{"compound": "monoclinic Pd2NiSi4", "space_group": "C2/m, #12", "system": "uniaxial strain ∥ [100]: -1.6%", "method": "DFT-LDA", "density of electronic states g(E) within roughly 0.2 eV on either side of the Fermi level [states/eV per atom]": 0.341}
{"compound": "MgAu5Zn2", "space_group": "I4/mmm", "method": "vdW-DF3-opt2", "density of electronic states g(E) within roughly 0.2 eV on either side of the Fermi level [states/eV per atom]": 0.231}
{"compound": "cubic NbMnRuGa", "space_group": "F-43m, #216", "system": "(001) plane strained biaxially by -3%", "method": "TM", "density of electronic states g(E) within roughly 0.2 eV on either side of the Fermi level [states/eV per atom]": 0.778, "avg. Fermi velocity vF [10⁵ m/s]": 2.119, "spin polarization P close to the Fermi level [%]": -87.38, "max. atomic spin moment ms [μB]": 0.984}
{"compound": "rhombohedral Ti3Cr2", "space_group": "R-3m, #166", "method": "SOGGA11", "density of electronic states g(E) within roughly 0.2 eV on either side of the Fermi level [states/eV per atom]": 1.004}
{"compound": "orthorhombic MnGaAl3", "space_group": "Imma, #74", "system": "opposite spins on successive (110) layers", "method": "DFT-LDA", "density of electronic states g(E) within roughly 0.2 eV on either side of the Fermi level [states/eV per atom]": 0.545, "max. atomic spin moment ms [μB]": 0.009}
{"compound": "trigonal TaMoSi2C4", "space_group": "P3m1, #156", "method": "HISS", "density of electronic states g(E) within roughly 0.2 eV on either side of the Fermi level [states/eV per atom]": 0.281}
{"compound": "tetragonal Hf4Ru5Li", "space_group": "P4/mmm, #123", "method": "DFT-LDA", "remark": "doubtful: the average over energy may be far from the value at the Fermi level itself, and can even change the other way", "density of electronic states g(E) within roughly 0.2 eV on either side of the Fermi level [states/eV per atom]": 0.705}
{"compound": "tetragonal Nb2MoRu4Ag", "space_group": "P4/mmm, #123", "method": "LDA (VWN)", "density of electronic states g(E) within roughly 0.2 eV on either side of the Fermi level [states/eV per atom]": 0.822}
{"compound": "tetragonal CaIn2Sb", "space_group": "P4/mmm, #123", "method": "r2SCAN+SOC", "density of electronic states g(E) within roughly 0.2 eV on either side of the Fermi level [states/eV per atom]": 0.393}
{"compound": "rhombohedral Ta2W3Mo2", "space_group": "R-3m, #166", "system": "(0001) plane strained biaxially by +2%", "method": "AM05", "density of electronic states g(E) within roughly 0.2 eV on either side of the Fermi level [states/eV per atom]": 0.417}
{"compound": "tetragonal CaScPb6", "space_group": "P4/mmm, #123", "method": "vdW-DF-C09", "remark": "doubtful", "density of electronic states g(E) within roughly 0.2 eV on either side of the Fermi level [states/eV per atom]": 0.623}
{"compound": "monoclinic Cu3Al5", "space_group": "C2/m, #12", "system": "at p = 8 GPa", "method": "MVS", "density of electronic states g(E) within roughly 0.2 eV on either side of the Fermi level [states/eV per atom]": 0.291}
{"compound": "Hf3Te2", "space_group": "I4/mmm", "method": "rVV10", "density of electronic states g(E) within roughly 0.2 eV on either side of the Fermi level [states/eV per atom]": 0.524}
{"compound": "orthorhombic NbNi", "space_group": "Pmma, #51", "system": "uniaxial ε_[001] = +2.4%, ε⊥ = 0", "method": "r2SCAN meta-GGA", "density of electronic states g(E) within roughly 0.2 eV on either side of the Fermi level [states/eV per atom]": 1.049, "avg. Fermi velocity vF [10⁵ m/s]": 3.068, "E_strain [meV/atom]": 6.109, "uniaxial stress (tension positive) [GPa]": 6.371}
{"compound": "Cu5Al4", "space_group": "I4/mmm", "method": "DFT-LDA", "density of electronic states g(E) within roughly 0.2 eV on either side of the Fermi level [states/eV per atom]": 0.338}
{"compound": "orthorhombic tungsten phosphide", "system": "uniaxial ε_[010] = +1.5%, ε⊥ = 0", "method": "DFT (PBEsol)", "density of electronic states g(E) within roughly 0.2 eV on either side of the Fermi level [states/eV per atom]": 0.402, "E_strain [meV/atom]": 3.195, "uniaxial stress (tension positive) [GPa]": 4.813}